alpha-quartz SiO2, gold dopant on a silicon site, charge -3, atom: O with 1 Si at 1.54 Å, 2.6 Å from the defect by DFT (r2SCAN) => net Bader charge on O in the ground state -1.53 e, change in O Bader charge relative to the perfect crystal 0.09 e